Computed values

Q: What does DFT (r2SCAN) give for the (110) surface plane of orthorhombic nickel digermanide (NiGe2) in Cmce, #64 (no spin)?
A: The γ_surf is 0.83 J/m2.